First-principles data

The (F_{O} + Y_{Ti}) complex in anatase titanium(IV) oxide [No. 141] (charge +1, spin 1/2, about C2v symmetry, nucleus: Ti with 6 O at 1.82 to 2.14 Å, 2.14 Å from the atom with the most spin, mean of 2 alike) was studied in r2SCAN on HSE06 geometries (remark: a lower, rearranged state exists), where its quadrupole coupling constant eQV_zz/h for titanium-47 equals 27.9 MHz and its Voronoi spin population of the atom equals -0.021 electrons.